surface dissociation step CH3NH* + * → CH2NH* + H* on Ni/Si-terminated NiSi(111) / r2SCAN+rVV10//rev-vdW-DF2 (remark: the same calculation in rev-vdW-DF2 missed its lab check; the barrier may be too low, as DFT didn't follow the whole path) / forward activation barrier from the adsorbed reactant 0.98 eV
the reaction CH3NCH2* → CH3NCH* + H* on Mo(111) / rev-vdW-DF2 (remark: this method missed its lab check) / forward activation barrier from the adsorbed reactant 0.51 eV / E_a,app (from the gas-phase reactant) -1.81 eV
cyclo[CCH2CH2CH(O)CHCH2CH2CH]* → cyclo[CCH(O)CH2CH2CCHCH2CH2]* + H* on Rh(211) / r2SCAN+rVV10//rev-vdW-DF2 (remark: the same calculation in rev-vdW-DF2 missed its lab check; the slab's lower magnetic state isn't used) / forward activation barrier from the adsorbed reactant 0.20 eV
surface reaction cyclo[C(CH(CH3)2)CH(O)CHC(CH3)CHCH](a) → cyclo[C(CH(CH3)2)CH(O)CHC(CH2)CHCH](a) + H(a) on the Ru(0001) facet / optB88-vdW//rev-vdW-DF2 (remark: the same calculation in rev-vdW-DF2 missed its lab check) / forward activation barrier from the adsorbed reactant 0.25 eV
the reaction C2H5* → CH3* + CH2* on Ir(211) / RPBE//rev-vdW-DF2 / forward activation barrier from the adsorbed reactant 1.08 eV
reaction TiCpCl3* → TiCpCl2* + Cl* on Al-terminated γ-TiAl(110) / r2SCAN+rVV10//rev-vdW-DF2 (remark: the same calculation in rev-vdW-DF2 missed its lab check; the energy of spin polarization is rev-vdW-DF2's; only an estimate, as no saddle converged; the slab's lower magnetic state isn't used) / forward activation barrier from the adsorbed reactant 0.18 eV / E_a,app (from the gas-phase reactant) -0.72 eV
elementary step CHCHCHCHC* → CHCHCHCH* + C* on the Si-terminated (111) surface of C54-TiSi2 / rev-vdW-DF2 (remark: this method missed its lab check; the surface itself rearranges) / forward activation barrier from the adsorbed reactant 0.96 eV
the reaction AlCl2I* → AlClI* + Cl* on Al-terminated θ-CuAl2(001) / optB88-vdW//rev-vdW-DF2 (remark: the same calculation in rev-vdW-DF2 missed its lab check) / forward activation barrier from the adsorbed reactant 0.36 eV / E_a,app (from the gas-phase reactant) -1.73 eV